compound, symmetry, system, functional, remark, result
"alpha-cristobalite SiO2 (101) surface, single silanol coverage 4.9 /nm²", -, "reaction O-SiMe3* + SiH2(NEt2)2 → O-SiH2(NEt2)* + SiMe3(NEt2) (inhibitor's displacement; following O-H* + SiMe3(NMe2) → O-SiMe3* + HNMe2; the grafted Si is bonded to one O of the surface), 1.63 nm² surface cell", r2SCAN+rVV10, -, "R(Si-O) in the transition-state geometry, new bond 2.52 Å; R(Si-N) in the transition-state geometry, new bond 1.96 Å; d(Si–O) at the TS (bond cleaved) 2.22 Å; d(Si–N) at the TS (bond cleaved) 1.88 Å; lower bound on the imaginary frequency of the transition state 83 cm-1"
alpha-AuSe, -, "structure optimized with r2SCAN, axes chosen so that a > c > b", LAK + Boltzmann transport with a constant relaxation time, "the same calculation in r2SCAN missed its lab check on Hall coefficients for a constant mean free path; without dispersion, so weakly bound layers or chains may lie too far apart; its Fermi surface is small, so slight doping could change this greatly; a component's sign depends on the scattering that is assumed; so anisotropic that a polycrystal's value can lie far from the mean; numerically unsure, as it hardly conducts in one direction", "orientation-averaged normal Hall coefficient at 295 K (low field, negative for n-type conduction) 6.15 ×10⁻¹⁰ m³/C"
perovskite-structured SrHfO3 with 1 vacancy on the Hf sublattice and 2 on the O sublattice per 8 f.u., -, "stress-free P1 cell, most stable ordering found, pseudocubic frame with a ≤ b ≤ c, single-domain state at 0 K, strain held fixed", r2SCAN+rVV10 with PBEsol's Born charges and ε∞, this method missed its lab check, minimum principal static relative permittivity 21.1; second-largest principal static dielectric constant 21.2; largest eigenvalue of the static dielectric tensor 25.0
low-density amorphous structure of InGaZnO4 at 5.24 grams per cubic centimetre, -, "Zn atom (bonded to 4 O; 2.67 Å from the defect) at an O vacancy (charge +2; the missing O was bonded to 1 In, 1 Ga and 1 Zn; nearest metals In at 2.5 Å, Zn at 2.7 Å, Ga at 2.8 Å, Zn at 3.0 Å and In at 3.1 Å)", HSE06 on r2SCAN geometries, such values missed their lab check; a learned potential made the glass, QCC C_Q for Zn-67 21.1 MHz
InAs, "F-43m, No. 216", "Se on As's site at the antiphase boundary on (110), translated along the interface relative to the ideal geometry, total charge +1", PBEsol on r2SCAN geometries, not checked against measurements, "E_seg at the site nearest the fault plane, negative for binding 0.414 eV; ΔE_seg (most favorable site near the fault, negative = segregation favored) -0.040 eV"
polar orthorhombic HfO2 (space group Pca2_1) with 6.25% of the cations replaced by Gd and 6.25% by Nb, -, "zero stress, one Hf28Gd2Nb2O64 special quasirandom structure (SQS)", HSE06, not checked against measurements; 4f levels left out, calculated electronic band gap (counting any defect levels) 4.75 eV
the gas-phase dissociative electron attachment e⁻ + ZrFCl2 → ZrCl2 + F⁻, -, -, r2SCAN-D4//ωB97X-D3(BJ), not checked against measurements, 0 K thermochemical threshold energy 3.54 eV
gas-phase ion-pair formation e⁻ + VMe3 → VMe2⁺ (rearranged) + CH3⁻ + e⁻, -, -, CCSD(T)//ωB97X-D3(BJ), not checked against measurements, 0 K thermochemical threshold energy 8.93 eV
4H-SiC, -, "C antisite on the Si site neighboring Ge replacing Si, 4H polytype, charge 0, Cs symmetry, local vibrational mode: the highest of 4, mostly of atoms other than the defect's C, in a phonon gap", PBEsol at r2SCAN's lattice, "its lab check passed, but had no case like this", wave number within the harmonic approximation 717 cm-1
m-HfO2(001) on a-SiO2, -, Hf atom (bonded to 5 O at 1.97 to 2.17 Å; 2.3 Å from the defect's centre; 1.2 Å into the monoclinic HfO2 from the interface) at an O vacancy (charge +2; 0.5 Å into the monoclinic HfO2 from the interface) in a stack, HSE06 ΔSCF, atoms' shifts narrowly missed their lab check; one small model of the interface; atoms move off their sites; the frozen core made Hf's shifts 21% too large in test molecules, Hf 4f BE shift vs. the mean BE inside defect-free m-HfO2 1.34 eV
splitting of Mo(PF3)6* into Mo(PF3)5* and PF3* on the tetragonal MoSi2(112) surface with silicon as the outermost layer, -, -, harmonic transition-state theory on RPBE//rev-vdW-DF2, "the reactant is unbound in this method, so this means little", log10 of the forward rate coefficient in s⁻¹ at 200 °C -4.1; log10 of the forward rate coefficient in s⁻¹ at 300 °C -1.1; log10 of the forward rate coefficient in s⁻¹ at 400 °C 1.0
β-Si3N4, P63/m, "Si on N's site next to interstitial O, charge -3, on the N site with 3 Si at 1.73 to 1.74 Å, atom: N with 3 Si at 1.67 to 1.88 Å, 2.8 Å from the defect", HSE06 ΔSCF on r2SCAN geometries, such values missed their lab check, N 1s XPS chemical shift vs. the equivalent site in the defect-free crystal -2.63 eV; N 1s XPS chemical shift vs. the mean of all nitrogen sites in the defect-free crystal -2.53 eV
gas-phase DEA reaction CH2Br + e⁻ → CHBr + H⁻, -, -, r2SCAN-D4//ωB97X-D3(BJ), not checked against measurements; a ground state's spin is unsure, 0 K thermochemical threshold energy 3.74 eV
gas-phase reaction BF2Cl → BFCl + F, -, -, ωB97M-V//PBE0-D3(BJ), not checked against measurements, DH_298 (bond dissociation enthalpy) 706.6 kJ mol⁻¹; ΔGr at 298 K and 1 bar 663 kJ mol⁻¹; ΔGr at 500 K and 1 bar 632 kJ mol⁻¹; ΔGr at 700 K and 1 bar 602 kJ mol⁻¹
Nb + Sb system (two neutral atoms in free space), -, "zero of energy at infinitely separated atoms, lowest electronic state obtained", scalar-relativistic MP2, not checked against measurements, energy relative to the separated atoms at R = 1.6 Å 20.67 eV; energy relative to the separated atoms at R = 1.8 Å 7.377 eV; energy relative to the separated atoms at R = 2 Å 0.825 eV; energy relative to the separated atoms at R = 2.2 Å -1.963 eV; energy relative to the separated atoms at R = 2.4 Å -2.746 eV
amorphous In-Ga-Zn oxide (In:Ga:Zn = 4:1:1), -, "O atom (of a hydroxyl; neighbours In at 2.12 Å (which has 6 O), In at 2.12 Å (5 O), In at 2.38 Å (6 O); H at 0.978 Å; 0.98 Å from the defect) at interstitial H (charge +1; as a hydroxyl; nearest metals In at 2.3 Å, In at 2.6 Å, Zn at 2.6 Å, In at 2.6 Å and In at 2.8 Å)", HSE06 ΔSCF on r2SCAN geometries, "a learned potential made the glass; without the cell's charged background, about 0.2 eV higher per unit of positive charge", O 1s binding energy relative to the average for oxygen in the defect-free film 1.66 eV
diamond cubic Si, Fd-3m, "Zn on Si's site next to interstitial Cu, in its lowest form at each charge", HSE06, the spin is unsure, "change in charged-state formation energy at EF = VBM, q = +1, hydrostatic ΔV/V = -1.5% 85 meV; change in charged-state formation energy at EF = VBM, q = +1, hydrostatic ΔV/V = +1.5% -85 meV; change in defect formation energy at +1% strain under uniaxial stress along [110] for charge state +1, most favorable orientation, Fermi level at the VBM -34 meV"
P2O5-SiO2 glass with an atomic ratio Si:P of 8:1 (model composition Si32P4O74), -, "reaction Si-O + NH3 → Si-NH2 + H-O of one molecule with one Si-O bond, a single typical 1.6 Å bond between the attacked Si (bound to 4 O) and the leaving O (bound to 2 Si, bond angle 161°)", PBE0-D3(BJ) on r2SCAN+rVV10 geometries, the same calculation in r2SCAN+rVV10 missed its lab check on reaction energies; the glass is a bond-switching model; other bonds change too; the attacked bond doesn't fully break, product-state energy with the free molecule plus empty glass as the zero of energy (negative = more stable) 0.72 eV
CH2CHCC* → CHCHCC* + H* on Mo(110), -, -, rev-vdW-DF2, not checked against measurements, "reaction energy relative to isolated adsorbed species, without coadsorbate interactions -0.33 eV"
clean (111) surface of copper, -, "reaction Ta(NMe2)5 → Ta(NMe2)4* + NMe2* (Ta(NMe2)5 = pentakis(dimethylamido)tantalum) at a full inhibitor layer of acetylacetone (enol) (bound by Hacac → C5H7O2* + ½ H2; 2.7 per nm²), less one molecule per cell,, 1.48 nm² surface unit cell, gas-phase pressure of 10 Pa", transition-state theory on optB88-vdW//r2SCAN+rVV10, "not checked against measurements; an unconfirmed saddle; the inhibitors move aside, over an unknown barrier; with estimated vibrations", "log k (base 10, k in s⁻¹) for the surface reaction from the adsorbed state at 250 °C -2.0"
hydrogen interstitial (H_i) in amorphous In-Zn oxide with In:Zn = 1:5, -, -, r2SCAN + transition-state theory, "a learned potential made the glass; the activation energy is too high, to judge by measurements", "standard deviation among samples of the activation energy of the defect diffusivity D, charge +1, 100 to 400 °C 0.10 eV"
an interstitial O2 molecule in amorphous Ga-Zn oxide (Ga:Zn = 1:2), -, "at a site beside a void where it rests at charge 0 as a triplet O2 molecule, with O bonded to no metal, and O bonded to no metal, Fermi level at the conduction band minimum, against O2 gas", r2SCAN, "a learned potential made the glass; not checked against measurements, and a related check on crystals missed; without dispersion; one site in one model; includes a lasting rearrangement of the glass", E^f (q = -1) -0.45 eV; E^f (q = -2) -0.72 eV
adsorbed Br2 on bare Co(0001), -, "coverage 1.19 per nm², reacted: split into 2 × Br (on Co), 1 Br-Br bond opened", rev-vdW-DF2, the same calculation in r2SCAN+rVV10 missed its lab check, "ΔE_ads, reactive, from the gas phase (exothermic < 0) -4.43 eV"
non-crystalline In–Ga–Zn oxide with [In]:[Ga]:[Zn] = 2:1:1, -, "random atom, pristine", LAK ΔSCF on r2SCAN geometries, not checked against measurements; a learned potential made the glass, "Zn 2p BE shift vs. the defect-free film's Zn mean (average of 14 sites) -0.11 eV; shift in Zn 2p core-electron binding energy (ΔCEBE) from the Zn average of the film without defects, minimum of 14 sites -0.50 eV; Zn 2p core-level binding energy shift relative to the Zn average in the defect-free film (maximum over 14 sites) 0.45 eV; dispersion (1 s.d.) of zinc 2p core-level shifts among 14 sites 0.28 eV"
non-crystalline In–Ga–Zn oxide with [In]:[Ga]:[Zn] = 1:1:2, -, "O atom (bonded to 2 In, 1 Ga and 1 Zn at 1.90 to 2.27 Å), defect-free, melt-quenched sample 5", r2SCAN, such values missed their lab check; a learned potential made the glass, NQCC C_Q for ¹⁷O 2.81 MHz; η (EFG) 0.89
reaction Ir(MeCp)(cod)* + O* → Ir(MeCp)* + cyclo[CH(O)CH2CH2CHCHCH2CH2CH]* on Ir(211), -, "cod: 1,5-cyclooctadiene", harmonic transition-state theory on optB88-vdW//rev-vdW-DF2, the same calculation in rev-vdW-DF2 missed its lab check on barriers; a much lower path may exist, "log10 of the forward rate constant in s⁻¹ at 200 °C, per site at unit coverages -16.4; log10 of the forward rate constant in s⁻¹ at 300 °C, per site at unit coverages -11.0; log10 of the forward rate constant in s⁻¹ at 400 °C, per site at unit coverages -7.2; log10(k_rev/s⁻¹) at 300 °C, per site at unit coverages -16.0"
the reaction SiCl2CH3* → SiClCH3* + Cl* on Si-terminated C49-TiSi2(021) (axes a < c < b), -, -, harmonic transition-state theory on optB88-vdW//rev-vdW-DF2, the same calculation in rev-vdW-DF2 missed its lab check on barriers; the saddle is mainly another motion than the bond's breaking, "log10 of the forward rate coefficient in s⁻¹ at 200 °C 6.6; log10 of the forward rate coefficient in s⁻¹ at 300 °C 7.6; log10 of the forward rate coefficient in s⁻¹ at 400 °C 8.3; log10(k_rev/s⁻¹) at 300 °C, per site at unit coverages 4.3"
gas-phase oxidative addition Pt(CH3)2(cod) + CH4 → PtH(CH3)3(cod), -, "cod: 1,5-cyclooctadiene", ωB97X-D3(BJ), -, q_Hirshfeld(Pt) in the first reactant 0.36 e; d(C–H) of the reacting bond in the second reactant 1.10 Å; Mayer bond order of the second reactant's reacting carbon–hydrogen bond 1.00; charge on the carbon centre in the second reactant by Hirshfeld partitioning -0.17 e
"hydroxylated monoclinic ZrO2(-111), with 4.5 bridging OH per nm²", -, "HfCl4 adsorbed on a full inhibitor layer of ethanol (bound by EtOH + OH* → C2H5O* + H2O; 4.5 per nm²), 1.33 nm² cell", transition-state theory on HSE06-D3(BJ)//r2SCAN+rVV10, not checked against measurements; with estimated vibrations, log10(k_des/s⁻¹) for molecular desorption at 150 °C 10.6; log10(k_des/s⁻¹) for molecular desorption at 250 °C 11.7; log10(k_des/s⁻¹) for molecular desorption at 350 °C 12.5
amorphous SiOₓ with x = 1.75 (modelled as Si40O70), -, "reaction Si-Si + HF → Si-F + H-Si of one molecule with one Si-Si bond, mean over 3 typical bonds", r2SCAN+rVV10, "barely checked against measurements; the glass is a bond-switching model; probably about 0.2 eV too low, to judge by coupled cluster on molecules; many such bonds gave no path", ETS (vs. free gas + empty glass) 1.48 eV; activation energy Ea from the lowest-energy pre-reaction state at the bond 1.81 eV
amorphous In2O3, -, "O atom (of a hydroxyl; neighbours In at 2.18 Å (which has 6 O), In at 2.23 Å (5 O), In at 2.36 Å (6 O); H at 0.984 Å; 0.98 Å from the defect) at interstitial H (charge +1; as a hydroxyl; nearest metals In at 2.5 Å, In at 2.6 Å, In at 2.9 Å, In at 3.1 Å and In at 3.3 Å), 1 eV broadening, energy scale calibrated to ZnO's measured peak", r2SCAN with half a core hole, such values missed their lab check; a learned potential made the glass; the structure isn't a minimum in HSE06, photon energy at which the O K-edge absorption cross section first reaches 0.25 Mb 533.61 eV; normalized first moment of the O K-edge XAS spectrum over 528–548 eV 539.60 eV; oxygen K-edge absorption peak energy (1st of 2 peaks) 535.4 eV; O K-edge absorption peak energy (2nd of 2 peaks) 539.9 eV
gas-phase ion-pair formation e⁻ + Ti(NMe2)(OH) → Ti(NMe2)⁺ + OH⁻ + e⁻, -, -, PBE0-D3(BJ)//ωB97X-D3(BJ), not checked against measurements, 0 K thermochemical threshold energy 9.41 eV